Q: What does r2SCAN+D3(BJ) give for a neutral Sb-site vacancy (V_Sb) (site 4 of 4) in triclinic Ga2AsSb [P1] (48-atom cell, from the pure elements) (remark: doubtful: it includes the strain energy of another functional's geometry)?
A: The E_form is 2.9 eV.